SnSi2As4 [P-42m], at 300 K; DFT-r2SCAN; cubic forces at classical thermal displacements percent of harmonic: 16; four phonon percent of heat carrying phonons scattering: 7; tunnelling percent of conductivity: 0.00
Sc2VTe4 [Cm], at 300 K; r2SCAN+rVV10; cubic forces at classical thermal displacements percent of harmonic: 19; four phonon percent of heat carrying phonons scattering: 5; tunnelling percent of conductivity: 2